Calculated properties

At the HSE06 level, substitutional yttrium on the aluminum site (YAl) in wurtzite AlN [No. 186] (charge +1, spin 1/2, about Cs symmetry, nucleus: N with 4 Al at 1.85 to 1.91 Å, 2.78 Å from the atom with the most spin, mean of 2 alike) shows a nitrogen-14 hyperfine interaction tensor eigenvalue closest to zero of -0.88 MHz, an intermediate-magnitude principal value of the ¹⁴N hyperfine tensor of -0.90 MHz, an A(¹⁴N) principal value (largest in magnitude) of 10.7 MHz and a core contribution to A_iso(¹⁴N) of -3.74 MHz.
At the HSE06 level, the nitrogen-copper pair (N_O–Cu_i) in alpha-Al2O3 [No. 167] (charge +2, spin 1, about C1 symmetry, nucleus: N with 4 Al at 1.90 to 2.03 Å and 1 Cu at 1.94 Å, part of the defect, 1.94 Å from the atom with the most spin) shows a nitrogen-14 hyperfine interaction tensor eigenvalue closest to zero of -5.68 MHz, an intermediate-magnitude principal value of the ¹⁴N hyperfine tensor of -5.76 MHz, an A(¹⁴N) principal value (largest in magnitude) of 29.1 MHz and a core contribution to A_iso(¹⁴N) of -11.0 MHz.
At the HSE06 level, the nitrogen-scandium pair (NO–ScZr) in monoclinic O2Zr [No. 14] (charge -1, spin 1/2, on the O site with 4 Zr at a mean 2.21 Å, about C1 symmetry, nucleus: N with 3 Zr at 2.15 to 2.21 Å and 1 Sc at 2.56 Å, part of the defect and with the most spin) (remark: this charge is never the stable one) shows a nitrogen-14 hyperfine interaction tensor eigenvalue closest to zero of -19.8 MHz, an intermediate-magnitude principal value of the ¹⁴N hyperfine tensor of -20.3 MHz, an A(¹⁴N) principal value (largest in magnitude) of 86.7 MHz and a core contribution to A_iso(¹⁴N) of -36.4 MHz.
At the HSE06 level, substitutional rhodium on the gallium site (RhGa) in alpha-GaN (charge 0, spin 1, about C3v symmetry, nucleus: N with 3 Ga at 1.92 to 1.95 Å and 1 Rh at 2.07 Å, 2.07 Å from the atom with the most spin, mean of 3 alike) shows a nitrogen-14 hyperfine interaction tensor eigenvalue closest to zero of 7.96 MHz, an intermediate-magnitude principal value of the ¹⁴N hyperfine tensor of 10.9 MHz, an A(¹⁴N) principal value (largest in magnitude) of 19.5 MHz and a core contribution to A_iso(¹⁴N) of -4.24 MHz.
At the HSE06 level, the carbon-hydrogen pair (C_B–H_i) in c-BN (charge +1, spin 1/2, about C3v symmetry, nucleus: N with 1 C at 1.44 Å and 3 B at 1.57 to 1.62 Å, 1.44 Å from the atom with the most spin, mean of 3 alike) shows a nitrogen-14 hyperfine interaction tensor eigenvalue closest to zero of 1.61 MHz, an intermediate-magnitude principal value of the ¹⁴N hyperfine tensor of -5.22 MHz, an A(¹⁴N) principal value (largest in magnitude) of -5.91 MHz and a core contribution to A_iso(¹⁴N) of -0.93 MHz.
According to HSE06, the carbon-magnesium pair (CN–MgSi) in beta-N4Si3 (charge 0, spin 1/2, on the N site with 3 Si at a mean 1.73 Å, about C1 symmetry, nucleus: N with 3 Si at 1.71 to 1.72 Å, 2.56 Å from the atom with the most spin) has a nitrogen-14 hyperfine interaction tensor eigenvalue closest to zero of 1.00 MHz, an intermediate-magnitude principal value of the ¹⁴N hyperfine tensor of 1.10 MHz, an A(¹⁴N) principal value (largest in magnitude) of 8.77 MHz and a core contribution to A_iso(¹⁴N) of -2.36 MHz.
At the HSE06 level, the nitrogen-oxygen pair (NO–ON) in orthorhombic N2OSi2 [No. 36] (charge -1, spin 1/2, about C1 symmetry, nucleus: N with 3 Si at 1.72 to 1.75 Å, 1.75 Å from the atom with the most spin, the lower in isotropic coupling's size of 2 such) (remark: this charge is never the stable one) shows a nitrogen-14 hyperfine interaction tensor eigenvalue closest to zero of 21.7 MHz, an intermediate-magnitude principal value of the ¹⁴N hyperfine tensor of 21.8 MHz, an A(¹⁴N) principal value (largest in magnitude) of 30.1 MHz and a core contribution to A_iso(¹⁴N) of -2.20 MHz.
According to HSE06, the nitrogen-hydrogen pair (N_O–H_i) in rock-salt MgO (charge -1, spin 1/2, about Cs symmetry, nucleus: N with 6 Mg at 2.03 to 2.06 Å, part of the defect, 3.43 Å from the atom with the most spin) (remark: this charge is never the stable one) has a nitrogen-14 hyperfine interaction tensor eigenvalue closest to zero of -0.16 MHz, an intermediate-magnitude principal value of the ¹⁴N hyperfine tensor of -0.36 MHz, an A(¹⁴N) principal value (largest in magnitude) of -0.38 MHz and a core contribution to A_iso(¹⁴N) of 0.05 MHz.